Calculated properties

In experiments on PbTe (Fm-3m), the density is 8.16 g/cm³ (altaite, 293 K) and the cohesive energy is 465 kJ/mol (heats of formation).
Task: estimate the r2SCAN+rVV10 result for rock-salt PbTe [Fm$\bar{3}$m].
Answer: ρ 8.13 g/cm3, formation energy ΔE$_{cp}$ relative to the most competing phases -282 meV/atom and cohesive energy E$_c$ 3.29 eV atom⁻¹

Q: What does r²SCAN give for In2TeS4 [I4/m]?
A: The calculated band-gap energy is 1.84 eV.